{"formula": "Al2AuLaPt (100)", "sg": "P4/nmm", "case": "6.6-Å-thick slab", "xc": "r2SCAN+SOC", "electron work function [eV]": 3.8}
{"formula": "C2NZr6 (110)", "sg": "P42/mnm", "case": "7.7-Å-thick slab", "xc": "r2SCAN", "electron work function [eV]": 3.3}
{"formula": "SrIr2Si2", "case": "(100) film, about 8 Å thick (on the ordered crystal's own axes)", "xc": "HSE06", "electron work function [eV]": 3.7}
{"formula": "Al4LaSc5 (110)", "sg": "P4/mmm", "case": "9.5-Å-thick slab", "xc": "rev-vdW-DF2", "electron work function [eV]": 3.6}
{"formula": "NaCl-type SbU (001)", "case": "9.1-Å-thick slab", "xc": "LDA", "electron work function [eV]": 3.8}
{"formula": "Cu3HfZr (010)", "sg": "Cmcm", "case": "12.6-Å-thick slab", "xc": "vdW-DF3-opt2", "electron work function [eV]": 3.7}
{"formula": "CuPtSb (110)", "sg": "F-43m", "case": "6.4-Å-thick slab", "xc": "HSE06", "remark": "doubtful", "electron work function [eV]": 4.8}
{"formula": "MgIrP", "sg": "Pnma", "case": "(100) surface, 6.4 Å film", "xc": "PBEsol", "electron work function [eV]": 4.3}
{"formula": "Rh3Sb4Sr2 (001)", "sg": "Fmmm", "case": "6.6-Å-thick slab", "xc": "PBEsol", "electron work function [eV]": 3.8}
{"formula": "HfIn2", "sg": "Cmmm", "case": "(010) surface, 20.2 Å film", "xc": "PBEsol", "electron work function [eV]": 4.0}
{"formula": "Mo8Nb3W (001)", "sg": "Immm", "case": "4.7-Å-thick slab", "xc": "r2SCAN+SOC", "electron work function [eV]": 3.9}
{"formula": "AlCuNiTi (110)", "sg": "F-43m", "case": "10.4-Å-thick slab", "xc": "r2SCAN+rVV10", "electron work function [eV]": 4.4}
{"formula": "CoSiZr (010)", "sg": "Pnma", "case": "5.7-Å-thick slab", "xc": "r2SCAN+rVV10", "electron work function [eV]": 4.3}
{"formula": "Pt3Au2Cu4", "sg": "C2/m", "case": "(100) surface, 4.0 Å film", "xc": "r2SCAN", "electron work function [eV]": 4.8}
{"formula": "Hf2In3Zr", "case": "slab model of the (010) surface, thickness ≈ 13 Å, indexed as {110} in the underlying tetragonal cell, Sn substituted for the outermost In", "xc": "optB88-vdW", "electron work function [eV]": 3.9}
{"formula": "AgAu2Zn", "case": "slab model of the (110) surface, ~10 Å thick", "xc": "HSE03", "remark": "doubtful", "electron work function [eV]": 4.5}